First-principles data

Task: estimate the LAK + Landauer transport result for the Σ77 (8-23)[11-2] symmetric tilt grain boundary in bcc W (remark: the same calculation in r2SCAN missed its lab check).
Answer: specific resistance 1.75 fΩ m², mean electron reflection probability 56.9 % and Landauer conductance per area 0.3248 ×10¹⁵ S/m²

Task: estimate the LAK + Landauer transport result for the Σ17 (410)/[001] symmetrical tilt grain boundary in fcc copper (remark: the same calculation in r2SCAN missed its lab check).
Answer: specific resistance 0.132 fΩ m², mean electron reflection probability 13.0 % and Landauer conductance per area 0.9852 ×10¹⁵ S/m²

Q: What does LAK + Landauer transport give for the Σ53 (6-41)[11-2] symmetric tilt grain boundary in fcc Rh (remark: the same calculation in r2SCAN missed its lab check)?
A: The specific resistance is 0.334 fΩ m², the mean electron reflection probability is 44.0 % and the Landauer conductance per area is 1.317 ×10¹⁵ S/m².

Q: What does r2SCAN + Landauer transport give for the asymmetric 55.9° tilt grain boundary about [110], (-1 1 11)/(-7 7 5) in bcc Mo (remark: this method missed its lab check)?
A: The specific resistance is 0.998 fΩ m², the mean electron reflection probability (incident from the (-1 1 11) grain) is 55.7 %, the mean electron reflection probability (incident from the (-7 7 5) grain) is 54.3 % and the Landauer conductance per area is 0.5515 ×10¹⁵ S/m².